DFT results

## (100) LaY2In surface (No. 119), d_slab = 9.5 Å
HSE results
remark: doubtful: it includes the strain energy of another functional's geometry
surface energy per unit area: 0.86 J/m^2

## FeCo4Ni3B4 (Amm2), Ru substituting for Co (next to 4 B, 2 Co and 9 Ni), 1 in 12
r²SCAN results
ΔE_sub: 0.50 eV